When the (110) In surface in No. 229 (t_film = 5.4 Å) is calculated with PBE, the DOS within ~0.2 eV of EF is 0.651 states/eV per atom.

We ran LDA on the (001) rocksalt CZr surface (t_film = 9.3 Å) and found that its DOS within ~0.2 eV of EF is 0.182 states/eV per atom.

We ran r2SCAN on Hf2Ti2NbN5 (hafnium titanium niobium nitride) in No. 44 and found that its DOS within ~0.2 eV of EF is 0.416 states/eV per atom.

We ran PBEsol on a thin film exposing the (111) face of Mo (thickness ~13 Å, Nb replacing the outermost Mo atoms) and found that its DOS within ~0.2 eV of EF is 0.935 states/eV per atom.

When the (0001) surface of ReFe3 in P63/mmc (6.1 Å film) is calculated with PBEsol (remark: doubtful), the DOS within ~0.2 eV of EF is 1.048 states/eV per atom, the near-EF spin polarization is -30.57 % and the max. atomic spin moment ms is 2.056 Bohr magnetons.

We ran r2SCAN on the (10-11) rhombohedral Ni3S2 surface (t_film = 4.1 Å) and found that its DOS within ~0.2 eV of EF is 0.690 states/eV per atom.

We ran PBE on the (010) CGe3Pb2SiSn surface in No. 38 (t_film = 12.4 Å) and found that its DOS within ~0.2 eV of EF is 0.370 states/eV per atom.

When AsNb2P in No. 44 is calculated with PBE (remark: doubtful), the DOS within ~0.2 eV of EF is 0.171 states/eV per atom and the average electron speed at the Fermi level is 3.119 10⁵ m/s.

We ran PBEsol on the (010) surface plane of CoNiB2 (cobalt nickel boride) in No. 38 (t_film = 7.2 Å) and found that its DOS within ~0.2 eV of EF is 0.593 states/eV per atom.

When C3Ge2Si3Sn2 in No. 160 is calculated with PBE, the DOS within ~0.2 eV of EF is 0.117 states/eV per atom.

We ran PBEsol on a thin film exposing the (0001) face of Fe-Co compound FeCo2 (film thickness ~12 Å, {111}-oriented with respect to the parent cubic axes, Pd in place of the outermost Co) and found that its DOS within ~0.2 eV of EF is 0.886 states/eV per atom, its near-EF spin polarization is -48.68 % and its max. atomic spin moment ms is 2.614 Bohr magnetons.

We ran LDA on the (111) surface of purple plague (Al2Au) in Fm-3m (13.9 Å film) and found that its DOS within ~0.2 eV of EF is 0.442 states/eV per atom.

When GePt2Si in No. 51 is calculated with WC, the DOS within ~0.2 eV of EF is 0.183 states/eV per atom.

We ran PBEsol on the (100) surface of IrPdGe in P4/nmm (7.8 Å film) and found that its DOS within ~0.2 eV of EF is 0.698 states/eV per atom.

When an ultrathin sheet of TaTe2 (tantalum telluride) in No. 194 (4 ML) is calculated with optB88-vdW, the DOS within ~0.2 eV of EF is 0.660 states/eV per atom.

We ran PW91+SOC on the (110) surface of MoPt2-type VPt2 in Immm (8.9 Å film) and found that its DOS within ~0.2 eV of EF is 1.191 states/eV per atom.

We ran r2SCAN on the (100) surface plane of TiSi (titanium silicide) in No. 65 (t_film = 10.9 Å) and found that its DOS within ~0.2 eV of EF is 0.573 states/eV per atom.

When the (010) surface plane of Cu-Al compound Cu3Al in No. 11 (t_film = 5.4 Å) is calculated with PBE+D3 (remark: doubtful), the DOS within ~0.2 eV of EF is 0.311 states/eV per atom.

When the (001) CrB-type BNi surface (t_film = 7.5 Å) is calculated with PBE, the DOS within ~0.2 eV of EF is 0.364 states/eV per atom.

We ran optB88-vdW on the (11-20) WC-type NNb surface (t_film = 5.9 Å) and found that its DOS within ~0.2 eV of EF is 0.647 states/eV per atom.

We ran PBE on the (110) tetragonal NiZn surface (t_film = 5.7 Å) and found that its DOS within ~0.2 eV of EF is 0.424 states/eV per atom.

We ran PBE on the (001) surface plane of Pt-Pb compound PtPb4 in No. 68 (t_film = 10.0 Å) (remark: doubtful) and found that its DOS within ~0.2 eV of EF is 0.606 states/eV per atom.

When the (11-20) surface plane of Al-Nb compound AlNb2 in No. 194 (t_film = 9.3 Å) is calculated with PBE, the DOS within ~0.2 eV of EF is 1.010 states/eV per atom.

When CuFeI4 (copper iron iodide) in No. 10 is calculated with rev-vdW-DF2, the DOS within ~0.2 eV of EF is 1.024 states/eV per atom, the near-EF spin polarization is -29.57 % and the max. atomic spin moment ms is 3.413 Bohr magnetons.

We ran PBEsol on Li2Ga in Cmcm and found that its DOS within ~0.2 eV of EF is 0.237 states/eV per atom.

When the (110) surface plane of Ti-Mo-Al compound Ti2MoAl in No. 225 (t_film = 11.1 Å) is calculated with LDA, the DOS within ~0.2 eV of EF is 0.938 states/eV per atom.

When the (110) rocksalt CHf surface in No. 225 (t_film = 6.5 Å) is calculated with PBE, the DOS within ~0.2 eV of EF is 0.254 states/eV per atom.

When the (001) cubic PdSe2 surface (t_film = 6.3 Å) is calculated with PBEsol, the DOS within ~0.2 eV of EF is 0.246 states/eV per atom.

We ran PBEsol on the (100) CoGePtSi surface in No. 31 (t_film = 5.2 Å) and found that its DOS within ~0.2 eV of EF is 0.616 states/eV per atom.

We ran r2SCAN+D3(BJ)-ATM on the (100) surface plane of ThCu2Si2 (thorium copper silicide) in No. 139 (t_film = 4.1 Å) (remark: doubtful) and found that its DOS within ~0.2 eV of EF is 0.562 states/eV per atom.

We ran optB86b-vdW on a thin film exposing the (001) face of Cu (thickness ~11 Å, Pd replacing the outermost Cu atoms) and found that its DOS within ~0.2 eV of EF is 0.519 states/eV per atom.

We ran PBEsol on orthorhombic NiSi in No. 62 and found that its DOS within ~0.2 eV of EF is 0.256 states/eV per atom.